| crystal | symmetry | case | method | remark | result | lab value |
|---|---|---|---|---|---|---|
| Mg2CuInSe4 | Cm | Zn substituting for In, 1 in 6 | r2SCAN | - | lattice parameter a 15.34 Å; b-axis lattice constant 4.124 Å; c lattice constant 7.232 Å; ⟨d⟩ from the doped site to its 4 NNs 2.486 Å; ΔV_atom/V_atom -0.900 % | - |
| monoclinic CoI₂O₆ | P2₁ | N incorporated on the O sublattice (N_O) (site 1 of 6), 1 in 24 | r2SCAN | - | lattice parameter a 5.504 Å; b-axis lattice constant 5.122 Å; c lattice constant 9.384 Å; ⟨d⟩ from the doped site to its 2 NNs 1.869 Å; ΔV_atom/V_atom -0.123 % | - |
| cubic YZrMo₄ | F4̄3m | Hf incorporated on the Zr sublattice (Hf_Zr), 1 in 4 | r2SCAN | - | lattice parameter a 7.685 Å; ⟨d⟩ from the doped site to its 16 NNs 3.216 Å; ΔV_atom/V_atom -0.219 % | - |
| tetragonal Ta₃W₂Mo | P4/mmm | - | r2SCAN | - | lattice parameter a 3.225 Å; c lattice constant 9.683 Å; mass density 16.59 g/cm^3; average nearest-neighbor distance 2.791 Å; mean nearest-neighbour (NN) distance of tantalum for a coordination number of 8 2.794 Å | - |
| BaMgAgGa | R3m | - | PBEsol | - | lattice parameter a 4.699 Å; c lattice constant 17.18 Å | - |
| CsNa2SbSe4 | I-42m | As substituting for Se, 1 in 16 | HSE06 | - | lattice parameter a 7.704 Å; c lattice constant 9.343 Å; mean nearest-neighbor distance dNN of the dopant site 2.547 Å; ΔV_atom/V_atom 0.537 % | - |
| half-Heusler TiPtGe | F-43m | Cr substituting for Ti, 25% Cr | r2SCAN | - | lattice parameter a 5.945 Å; ⟨d⟩ from the doped site to its 4 NNs 2.582 Å; ΔV_atom/V_atom -0.262 % | - |
| tetragonal Mn₃Fe₄ | I4mm | - | PBEsol | doubtful | lattice parameter a 2.435 Å; c lattice constant 24.53 Å; mass density 8.868 g/cm^3; average nearest-neighbor distance 2.428 Å; shortest nearest-neighbor distance 2.410 Å | - |
| Sr3CaS4 | P4/mmm | - | HSE06 | - | lattice parameter a 4.217 Å; c lattice constant 11.90 Å; mass density 3.382 g/cm^3; average nearest-neighbor distance 2.931 Å; shortest nearest-neighbor distance 2.897 Å | - |
| monoclinic Sc₂InN₃ | P2/m | Ga incorporated on the In sublattice (Ga_In), 1 in 4 | r2SCAN | - | lattice parameter a 5.550 Å; b-axis lattice constant 3.197 Å; c lattice constant 7.817 Å; ⟨d⟩ from the doped site to its 6 NNs 2.208 Å; ΔV_atom/V_atom -2.158 % | - |
| cubic Sc₂IrAl | Fm3̄m | Hf incorporated on the Sc sublattice (Hf_Sc), 1 in 16 | r2SCAN | - | lattice parameter a 6.577 Å; ⟨d⟩ from the doped site to its 8 NNs 2.813 Å; ΔV_atom/V_atom 0.342 % | - |
| TiAu9 | C2/m | Pd substituting for Au (site 2 of 5), 1 in 27 | r2SCAN | - | lattice parameter a 9.173 Å; b-axis lattice constant 4.050 Å; c lattice constant 9.266 Å; ⟨d⟩ from the doped site to its 12 NNs 2.885 Å; ΔV_atom/V_atom -0.594 % | - |
| tetragonal AuAg₂Sn | I4̄m2 | Cd incorporated on the Au sublattice (Cd_Au), 1 in 8 | r2SCAN | - | lattice parameter a 4.364 Å; c lattice constant 8.006 Å; ⟨d⟩ from the doped site to its 12 NNs 3.021 Å; ΔV_atom/V_atom 0.763 % | - |
| monoclinic RhCo₃Ni₂Al₆ | C2/m | - | PBEsol | - | lattice parameter a 8.146 Å; b-axis lattice constant 5.702 Å; c lattice constant 6.417 Å; mass density 6.554 g/cm^3; average nearest-neighbor distance 2.463 Å; conventional unit cell angle β 108.1 deg | - |
| rhombohedral Mo₂C | R3̄m | - | r2SCAN | - | lattice parameter a 2.978 Å; c lattice constant 14.49 Å; mass density 9.126 g/cm^3; average nearest-neighbor distance 2.115 Å; shortest nearest-neighbor distance 2.115 Å | Mo2C (hexagonal close-packed, P63/mmc): density 9.18 g/cm³ |
| V4ZnGeC2 | P-6m2 | S substituting for C, 1 in 8 | r2SCAN | - | lattice parameter a 3.001 Å; c lattice constant 12.47 Å; ⟨d⟩ from the doped site to its 6 NNs 2.178 Å; ΔV_atom/V_atom 2.884 % | - |